First-principles data

Rh2ScSr4O9 [P321] by HSE06 → sizes of the largest moments within atomic spheres (Rh) 0.40 μB
Pd6FeV2 [Fmmm] by r2SCAN → energy of formation -0.27 eV/atom
LaIr5P2 [Immm] by r2SCAN → mean Bader charge (La) 1.66 e, mean Bader charge (Ir) -0.36 e, mean Bader charge (P) 0.07 e
VSb2Se4 [C2/m] by r²SCAN+rVV10 → elastic constant (C11) 52.3 GPa, elastic constant (C12) 28.4 GPa, elastic constant (C13) 17.1 GPa, elastic constant (C22) 93.7 GPa, elastic constant (C23) 16.6 GPa, elastic constant (C33) 23.5 GPa